DFT-r2SCAN predicts that Ba4Pt3Ag [Pmm2, orthorhombic] has a bulk resistivity times mean free path along the axis where the product is largest of 45.2 ×10⁻¹⁶ Ω m².

DFT-r2SCAN gives Ni2TiSi [P6_3/mmc, hexagonal] a bulk resistivity times mean free path along the axis where the product is largest of 21.8 ×10⁻¹⁶ Ω m².